Bi1 Hf1 K1 O6 Ti1 in F-43m, cubic by MACE-MPA-0+D3(BJ) (machine-learned potential) → formation energy from the elements -2.7 eV atom⁻¹
In1 N4 Sc1 Y2 in Cm, monoclinic by PET-OMAD-S (machine-learned potential) → lowest ω<sub>opt</sub>(Γ) (< 0 if imaginary) 112.0 cm-1
Ge1 Si5 in P3m1, trigonal by LDA (VWN) → calculated band-gap energy 0.4 eV
barium dicarbide (BaC<sub>2</sub>) in P6/mmm, hexagonal by PBEsol → average Fermi velocity 8.912 10⁵ m/s